According to rVV10, Mo4S5Se3 [Pm] has a theoretical density of 5.431 g cm⁻³, an average nearest-neighbor distance of 2.472 Å, a cell length a of 5.953 Å, a unit-cell parameter b of 3.267 Å, a unit cell dimension c of 12.28 Å and a cell angle beta (conventional cell) of 90.39 deg.
According to r2SCAN, full-Heusler Ba2AuSb (+3% biaxial strain in the (001) plane) has a theoretical density of 6.668 g cm⁻³, an average nearest-neighbor distance of 3.635 Å, a minimum distance from Ba to its nearest neighbors of 3.635 Å, a longest Ba bond length in the first coordination shell of 3.635 Å and a perpendicular strain ε⊥ along the (001) normal of -1.334 %.
At the r²SCAN+rVV10 level, NiSe6I2 [P-1, #2] shows a theoretical density of 5.231 g cm⁻³, an average nearest-neighbor distance of 2.361 Å, a cell length a of 4.407 Å, a unit-cell parameter b of 7.683 Å, a unit cell dimension c of 8.286 Å and a mean shortest distance from I to any other atom of 2.516 Å.
At the r2SCAN level, In3Ga3AlAs7 [R3m, #160] shows a theoretical density of 5.205 g cm⁻³, an average nearest-neighbor distance of 2.491 Å, a cell length a of 4.141 Å, a unit cell dimension c of 71.23 Å and an average distance from the As site to its 4 nearest neighbors of 2.540 Å.
At the r2SCAN level, Ba2SnPbO6 [R3, #146] shows a theoretical density of 6.876 g cm⁻³, an average nearest-neighbor distance of 2.202 Å, a cell length a of 5.815 Å, a unit cell dimension c of 17.24 Å, an average nearest-neighbor distance around Sn (CN = 6) of 2.101 Å and an average nearest-neighbor distance around Pb (CN = 6) of 2.206 Å.
According to r2SCAN, Hf2NbAlC4 [Pmmm, #47] has a theoretical density of 9.389 g cm⁻³, an average nearest-neighbor distance of 2.244 Å, a cell length a of 3.216 Å, a unit-cell parameter b of 4.488 Å, a unit cell dimension c of 6.431 Å and an average distance from the Nb site to its 6 nearest neighbors of 2.249 Å.
At the r2SCAN level, Mo2N [P-31m, #162] shows a theoretical density of 9.350 g cm⁻³, an average nearest-neighbor distance of 2.068 Å, a cell length a of 5.135 Å, a unit cell dimension c of 4.804 Å and an average distance from the Mo site to its 3 nearest neighbors of 2.090 Å. Measurements on Mo2N (phase not stated) find a density of 9.46 g/cm³.
According to r2SCAN, CaZrSb [P4/nmm, #129] has a theoretical density of 5.233 g cm⁻³, an average nearest-neighbor distance of 3.109 Å, a cell length a of 4.394 Å, a unit cell dimension c of 8.319 Å and an average distance from the Zr site to its 8 nearest neighbors of 3.088 Å.